* Ni2 Pt3 Ru1 (space group P3m1), same cell size and shape as RuCo3Ni2: rMS-RPBEl calculated Eg 0.0 eV